Simulation summary

compound  symmetry  system  theory  remark  result
monoclinic TlCuTiTe3  P2_1/m  -  r2SCAN meta-GGA  -  min. internuclear distance 2.582 Å
trigonal Nb2Mo2S3Se5  P3m1  point defect Te_{Se} (site 2 of 5), 1 of 15 replaced  DFT-LDA  -  N(E) within ~0.4 eV of EF 0.423 states/eV per atom
orthorhombic Zr4TiAl3  Fmmm  -  MACE-MPA-0 (machine-learned potential)  -  Voigt–Reuss–Hill shear modulus 49.54 GPa; aggregate Young's modulus Y (VRH) 129.2 GPa; frequency of the highest optical mode at Γ in the computed cell 270.5 cm^-1; VRH Poisson's ratio 0.304; longitudinal sound velocity vl (polycrystalline) 5.792 km/s; polycrystalline transverse sound velocity 3.075 km/s
hexagonal Ca2Cu2AsSb  P-6m2  -  MACE-MPA-0 (machine-learned potential)  without LO-TO splitting  top zone-centre optical mode 219 cm^-1